First-principles data

lanthanum thorium phosphide (LaThP2) [R-3m]; r²SCAN; current spin polarization P (majority minus minority): 0.0 %
CoGa10 [P4/mmm]; r²SCAN; current spin polarization P (majority minus minority): 0.0 %; lowest intraband plasma frequency over all polarization directions: 5.23 eV; largest principal plasma frequency: 7.91 eV; resistivity–MFP product: 9.6 10⁻¹⁶ Ω m²; ρλ product along the best axis: 8.2 10⁻¹⁶ Ω m²; resistivity × electron MFP, worst axis: 15.1 10⁻¹⁶ Ω m²
lutetium iridium germanide (LuIrGe) [Pnma]; r2SCAN+rVV10; current spin polarization P (majority minus minority): 0.0 %; root mean square Fermi velocity: 3.85 10⁵ m/s; lowest intraband plasma frequency over all polarization directions: 1.99 eV; resistivity–MFP product: 33.6 10⁻¹⁶ Ω m²; resistivity–mean free path product along the most favorable axis: 27.5 10⁻¹⁶ Ω m²; resistivity × electron MFP, worst axis: 44.1 10⁻¹⁶ Ω m²
zirconium cobalt phosphide (ZrCoP) [Pnma]; r²SCAN; current spin polarization P (majority minus minority): 0.0 %; lowest intraband plasma frequency over all polarization directions: 0.81 eV; largest principal plasma frequency: 1.16 eV; resistivity–MFP product: 123.8 10⁻¹⁶ Ω m²; resistivity–mean free path product along the most favorable axis: 91.7 10⁻¹⁶ Ω m²; resistivity × electron MFP, worst axis: 181.8 10⁻¹⁶ Ω m²
Ni2Al2Ge [P-3m1]; r²SCAN; current spin polarization P (majority minus minority): 0.0 %
LuNiIrB [P3212]; PBE; current spin polarization P (majority minus minority): 0.0 %
thallium nickel iridium telluride (Tl2Ni3IrTe6) [P-3m1]; r2SCAN+rVV10; current spin polarization P (majority minus minority): 0.0 %; root mean square Fermi velocity: 4.88 10⁵ m/s; lowest intraband plasma frequency over all polarization directions: 2.22 eV; resistivity–MFP product: 38.9 10⁻¹⁶ Ω m²; resistivity–mean free path product along the most favorable axis: 35.2 10⁻¹⁶ Ω m²; resistivity × electron MFP, worst axis: 49.0 10⁻¹⁶ Ω m²
strontium indium nitride (Sr5In4N2) [Immm]; r2SCAN+rVV10; current spin polarization P (majority minus minority): 0.0 %; root mean square Fermi velocity: 6.76 10⁵ m/s; lowest intraband plasma frequency over all polarization directions: 0.33 eV; resistivity–MFP product: 32.6 10⁻¹⁶ Ω m²; resistivity–mean free path product along the most favorable axis: 16.8 10⁻¹⁶ Ω m²; largest principal plasma frequency: 4.96 eV
YRhSi2 [Immm]; r²SCAN; current spin polarization P (majority minus minority): 0.0 %; lowest intraband plasma frequency over all polarization directions: 1.95 eV; largest principal plasma frequency: 4.89 eV; resistivity–MFP product: 24.7 10⁻¹⁶ Ω m²; resistivity–mean free path product along the most favorable axis: 11.7 10⁻¹⁶ Ω m²; resistivity × electron MFP, worst axis: 58.2 10⁻¹⁶ Ω m²
cesium molybdenum sulfide (Cs2Mo3S3) [P-6m2]; r2SCAN+rVV10; current spin polarization P (majority minus minority): 0.0 %; root mean square Fermi velocity: 3.41 10⁵ m/s; lowest intraband plasma frequency over all polarization directions: 0.68 eV; resistivity–MFP product: 45.5 10⁻¹⁶ Ω m²; resistivity–mean free path product along the most favorable axis: 18.7 10⁻¹⁶ Ω m²; resistivity × electron MFP, worst axis: 161.2 10⁻¹⁶ Ω m²
nickel bismuth bromide (NiBi6Br) [Cm]; r2SCAN+rVV10; current spin polarization P (majority minus minority): 0.0 %; root mean square Fermi velocity: 4.51 10⁵ m/s; lowest intraband plasma frequency over all polarization directions: 0.76 eV; resistivity–MFP product: 48.6 10⁻¹⁶ Ω m²; resistivity–mean free path product along the most favorable axis: 18.6 10⁻¹⁶ Ω m²; resistivity × electron MFP, worst axis: 375.2 10⁻¹⁶ Ω m²
Ca3Ni2Ge3 [Cmcm]; r²SCAN; current spin polarization P (majority minus minority): 0.0 %; lowest intraband plasma frequency over all polarization directions: 2.55 eV; largest principal plasma frequency: 4.57 eV; resistivity–MFP product: 17.4 10⁻¹⁶ Ω m²; resistivity–mean free path product along the most favorable axis: 10.3 10⁻¹⁶ Ω m²; resistivity × electron MFP, worst axis: 27.6 10⁻¹⁶ Ω m²
La3URu3 intermetallic [R3c]; r²SCAN; current spin polarization P (majority minus minority): 0.0 %; lowest intraband plasma frequency over all polarization directions: 1.43 eV; largest principal plasma frequency: 1.95 eV; resistivity–MFP product: 42.5 10⁻¹⁶ Ω m²; resistivity–mean free path product along the most favorable axis: 30.8 10⁻¹⁶ Ω m²; resistivity × electron MFP, worst axis: 52.5 10⁻¹⁶ Ω m²
parkerite-type Ni3Bi2S2; r²SCAN; current spin polarization P (majority minus minority): 0.0 %; lowest intraband plasma frequency over all polarization directions: 3.11 eV; largest principal plasma frequency: 4.15 eV; resistivity–MFP product: 21.8 10⁻¹⁶ Ω m²; resistivity–mean free path product along the most favorable axis: 17.2 10⁻¹⁶ Ω m²; resistivity × electron MFP, worst axis: 32.4 10⁻¹⁶ Ω m²
Nb8Pd [Fmmm]; PBEsol; current spin polarization P (majority minus minority): 0.0 %; largest minus smallest principal plasma frequency: 3.67 eV
radium platinum iodide (Ra2Pt2I) [P6_3/mmc]; r2SCAN+rVV10; current spin polarization P (majority minus minority): 14 %; root mean square Fermi velocity: 3.36 10⁵ m/s; lowest intraband plasma frequency over all polarization directions: 0.48 eV; resistivity–MFP product: 35.7 10⁻¹⁶ Ω m²; resistivity–mean free path product along the most favorable axis: 24.0 10⁻¹⁶ Ω m²; largest principal plasma frequency: 2.92 eV
lutetium germanide (Lu5Ge3) [P6_3/mcm]; r²SCAN; current spin polarization P (majority minus minority): 0.0 %; lowest intraband plasma frequency over all polarization directions: 1.93 eV; largest principal plasma frequency: 2.17 eV; resistivity–MFP product: 38.3 10⁻¹⁶ Ω m²; resistivity–mean free path product along the most favorable axis: 30.1 10⁻¹⁶ Ω m²; resistivity × electron MFP, worst axis: 44.3 10⁻¹⁶ Ω m²
Y2Ni2Al intermetallic [Immm]; r²SCAN; current spin polarization P (majority minus minority): 0.0 %; lowest intraband plasma frequency over all polarization directions: 2.64 eV; largest principal plasma frequency: 4.88 eV; resistivity–MFP product: 15.2 10⁻¹⁶ Ω m²; resistivity–mean free path product along the most favorable axis: 10.9 10⁻¹⁶ Ω m²; resistivity × electron MFP, worst axis: 26.7 10⁻¹⁶ Ω m²
calcium thallium hydride (Ca4Tl3H2) [I4/mmm]; r2SCAN+rVV10; current spin polarization P (majority minus minority): 0.0 %; root mean square Fermi velocity: 6.38 10⁵ m/s; lowest intraband plasma frequency over all polarization directions: 1.43 eV; resistivity–MFP product: 17.3 10⁻¹⁶ Ω m²; resistivity–mean free path product along the most favorable axis: 12.8 10⁻¹⁶ Ω m²; resistivity × electron MFP, worst axis: 61.7 10⁻¹⁶ Ω m²
B2 ScCd [Pm-3m]; r²SCAN; current spin polarization P (majority minus minority): 0.0 %; lowest intraband plasma frequency over all polarization directions: 4.41 eV; largest principal plasma frequency: 4.41 eV; resistivity–MFP product: 11.8 10⁻¹⁶ Ω m²; resistivity–mean free path product along the most favorable axis: 11.8 10⁻¹⁶ Ω m²; resistivity × electron MFP, worst axis: 11.8 10⁻¹⁶ Ω m²
La4Y2B2N7 [C2/m]; r2SCAN+rVV10; current spin polarization P (majority minus minority): 0.0 %; root mean square Fermi velocity: 4.46 10⁵ m/s; lowest intraband plasma frequency over all polarization directions: 0.84 eV; resistivity–MFP product: 80.7 10⁻¹⁶ Ω m²; resistivity–mean free path product along the most favorable axis: 38.1 10⁻¹⁶ Ω m²; resistivity × electron MFP, worst axis: 276.7 10⁻¹⁶ Ω m²
lanthanum lutetium bismuth oxide (LaLuBiO2) [P4/mmm]; r2SCAN+rVV10; current spin polarization P (majority minus minority): 0.0 %; root mean square Fermi velocity: 11.42 10⁵ m/s; lowest intraband plasma frequency over all polarization directions: 0.15 eV; resistivity–MFP product: 26.8 10⁻¹⁶ Ω m²; resistivity–mean free path product along the most favorable axis: 17.9 10⁻¹⁶ Ω m²; largest principal plasma frequency: 5.60 eV
Zr3Os intermetallic [P4/mmm]; r²SCAN; current spin polarization P (majority minus minority): 0.0 %; lowest intraband plasma frequency over all polarization directions: 4.06 eV; largest principal plasma frequency: 5.30 eV; resistivity–MFP product: 10.2 10⁻¹⁶ Ω m²; resistivity–mean free path product along the most favorable axis: 8.7 10⁻¹⁶ Ω m²; resistivity × electron MFP, worst axis: 15.4 10⁻¹⁶ Ω m²
Rh3ZnAl2 intermetallic [P-3m1]; r²SCAN; current spin polarization P (majority minus minority): 0.0 %